Ru migration along the Σ5 (210)[001] symmetric tilt grain boundary in fcc Cu | RPBE (remark: the same calculation in r2SCAN missed its lab check) | relative stability of substitutional Ru (energy above the lowest-energy Ru state there) 0.00 eV | energy of the Ru–vacancy pair on the Cu lattice sites above the Ru ground-state configuration there 0.34 eV | energy difference between the Ru interstitial or interstitialcy and the most stable state of Ru there 0.18 eV